Within r2SCAN+rVV10, the etch step (*Si)2GeF2 + F(g) → (*Si)GeF3 + *Si• (F• breaking the Ge-Si back bond, from the Ge side; once the site has reacted with 1 F2) on Si0.5Ge0.5(100) (2×1) reconstruction with one F on each atom of the dimers (initial bond lengths at one Ge site: Ge–F 1.72 and 1.77 Å, Ge–Si 2.39 and 2.40 Å, cell area 1.22 nm²) (remark: this method missed its lab check on barriers; a barrierless path may exist; a lower path may exist; its electronic state is in doubt; one random arrangement of the alloy; semilocal DFT tends to lower or remove radicals' barriers; the etchant has already bound at the start; the path was followed in a higher electronic state; the saddle may be that of another motion) is found to have an activation barrier relative to the initial state of 0.44 eV.